First-principles data

compound	case	theory	remark	ΔE_ads before reaction (negative if bound) [eV]	overall reaction energy, from the separated reactants to the product [eV]
otherwise H-covered Si(111)	reaction SbH3(g) → SbH2* + H* (dissociative adsorption) at two neighbouring top atoms (bare Si and bare Si), 1.15 nm² cell	rev-vdW-DF2//r²SCAN+rVV10	not checked against measurements	-0.84	-2.88